Simulation summary

formula & space group & system & theory & remark & E$_{form}$ [eV per atom] & measured \\
\hline
CaPbHf2O6 & P4/mmm & - & LDA & - & -3.28 & - \\
InScYN$_{3}$ & Cmcm & - & GGA-PBEsol & - & -1.42 & - \\
MoTiZrN$_{3}$ & P3m1 & - & MACE-MPA-0 (machine-learned potential) & - & -1.22 & - \\
L12 titanium trialuminide & Pm$\bar{3}$m & - & GGA-PBE & - & -0.38 & TiAl3 (DO22, I4/mmm): formation enthalpy -146.4 kJ/mol, or -0.3793 eV/atom (298 K) \\
potassium lanthanum tetrafluoride & P$\bar{6}$m2 & - & GGA-PBEsol & - & -3.53 & - \\
Sc$_{2}$CdTe$_{4}$ & I$\bar{4}$ & - & r²SCAN & - & -0.98 & - \\
NaRbH$_{2}$O$_{2}$ & Pm & - & GGA-PBE & - & -1.26 & - \\
NbTaO$_{5}$ & I4mm & - & r²SCAN & doubtful: it includes the strain energy of another functional's geometry & -2.76 & - \\
AuNi$_{2}$Ge & Fm$\bar{3}$m & - & GGA-PBEsol & - & -0.08 & - \\
Ba$_{2}$AsTaO$_{6}$ & P4/mmm & - & r²SCAN & - & -2.71 & - \\
AsGaSe$_{2}$Te & R3m & - & r²SCAN+D3(BJ) & - & -0.29 & - \\
ScYN2 & P4/mmm & - & PET-OMat-S (machine-learned potential) & - & -1.80 & - \\
Ga$_{2}$ScBN$_{4}$ & Pm & - & PET-OMAD-S (machine-learned potential) & - & -0.84 & - \\
GaBO2S & Ima2 & - & GGA-PBEsol & - & -1.57 & - \\
copper indium oxide & Pna2$_{1}$ & - & GGA-PBE & - & -0.93 & - \\
Hf$_{3}$Ge$_{3}$N$_{8}$ & R3 & - & rev-vdW-DF2 & doubtful: it includes the strain energy of another functional's geometry & -0.81 & - \\
ZrCaSi$_{2}$ & Amm2 & - & r²SCAN & doubtful: it includes the strain energy of another functional's geometry & -0.61 & - \\
Mo2SeTe3 & P3m1 & - & rVV10 & - & -0.26 & - \\
Sc$_{2}$AlN$_{3}$ & C2/m & C2/m order with 44% unlike pairs & TPSS & doubtful: it includes the strain energy of another functional's geometry & -1.71 & - \\
VTaAl$_{2}$O$_{8}$ & P2 & - & r²SCAN & - & -3.04 & - \\
ScY$_{3}$O$_{6}$ & R3 & - & GGA-PBEsol & - & -3.58 & - \\
Zr2NbCN2 & Imm2 & - & WC & doubtful: it includes the strain energy of another functional's geometry & -1.45 & - \\
CuZn3O4 & Amm2 & - & MACE-MPA-0 (machine-learned potential) & - & -1.28 & - \\
WMoP2I2 & P-6m2 & - & rev-vdW-DF2 & - & 0.17 & - \\